DFT results

We ran PBEsol+DMFT on monoclinic CrInTe₄ [P2/m] (in the unit cell of CrAuTe₄) and found that its largest paramagnetic-state d-shell local moment at long times is 3.197 Bohr magnetons and its maximum equal-time d-shell moment is 3.445 Bohr magnetons.
When rhombohedral AgCo₃Ru [R3m] is calculated with PBEsol, the density of states within about 0.2 eV of the Fermi energy is 1.177 states/eV per atom, the spin polarization around the Fermi energy is -34.31 % and the maximum local spin moment is 1.687 Bohr magnetons.
We ran r2SCAN+D3(BJ) on monoclinic Mo₂O₈Zr [C2/m] (under uniaxial strain of +1.6% in the [001] direction, other dimensions fixed) and found that its conduction-band effective mass is 1.01 m₀.
When orthorhombic Ge₂MgPt₄Sc [Amm2] is calculated with PBEsol, the density of states within about 0.2 eV of the Fermi energy is 0.311 states/eV per atom.